tetragonal Cu2TlTe2 (space group No. 139), (100) surface plane, d_slab = 5.9 Å
functional: PBEsol
work function Φ: 4.83 eV

orthorhombic IrPtO4 (space group No. 65), (010) surface plane, d_slab = 9.7 Å
functional: PBE
work function Φ: 6.26 eV

gamma′-TiCo3, (111) surface plane, d_slab = 4.1 Å
functional: r²SCAN
remark: doubtful
work function Φ: 4.65 eV

tetragonal CuO (space group No. 131), (101) surface plane, d_slab = 5.1 Å
functional: PBEsol
work function Φ: 5.84 eV
observed: CuO (tenorite, C2/c): work function = 5.3 eV

Ti3WTe6S2, sheet
functional: revPBE
remark: doubtful
work function Φ: 4.77 eV

LiHg3, (0001)-oriented film, approximately 7 Å thick, with Cu on the outermost Hg sites
functional: r²SCAN
work function Φ: 3.69 eV

orthorhombic HfTiSi2 (space group No. 26), (010) surface plane, d_slab = 15.4 Å
functional: PBE
work function Φ: 3.94 eV

full-Heusler MnNi2Sn, (110) surface plane, d_slab = 6.3 Å
functional: PBE
work function Φ: 4.27 eV